Simulation summary

amorphous B80C20 at 1.972 g/cm³ | r2SCAN+rVV10 (remark: a learned potential made the glass; this method failed its lab check; its conductivities tend to be low) | Allen–Feldman thermal conductivity κAF at T = 100 K 0.410 W m-1 K-1 | Allen–Feldman thermal conductivity κAF at T = 150 K 0.712 W m-1 K-1 | Allen–Feldman thermal conductivity κAF at T = 200 K 0.978 W m-1 K-1 | Allen–Feldman thermal conductivity κAF at T = 250 K 1.19 W m-1 K-1 | Allen–Feldman thermal conductivity κAF at T = 400 K 1.58 W m-1 K-1 | Allen–Feldman thermal conductivity κAF at T = 500 K 1.71 W m-1 K-1
amorphous As5Se86Te9 | r2SCAN+rVV10 (remark: a learned potential made the glass; this method failed its lab check; its conductivities tend to be low) | Allen–Feldman thermal conductivity κAF at T = 600 K 0.136 W m-1 K-1
amorphous Ge13S26Se53Te8 | r2SCAN+rVV10 (remark: a learned potential made the glass; this method failed its lab check; its conductivities tend to be low) | Allen–Feldman thermal conductivity κAF at T = 100 K 0.109 W m-1 K-1 | Allen–Feldman thermal conductivity κAF at T = 150 K 0.114 W m-1 K-1 | Allen–Feldman thermal conductivity κAF at T = 200 K 0.116 W m-1 K-1 | Allen–Feldman thermal conductivity κAF at T = 250 K 0.117 W m-1 K-1 | Allen–Feldman thermal conductivity κAF at T = 400 K 0.118 W m-1 K-1 | Allen–Feldman thermal conductivity κAF at T = 500 K 0.119 W m-1 K-1
amorphous Ge13Se62Te25 | r2SCAN+rVV10 (remark: a learned potential made the glass; this method failed its lab check; its conductivities tend to be low) | Allen–Feldman thermal conductivity κAF at T = 600 K 0.132 W m-1 K-1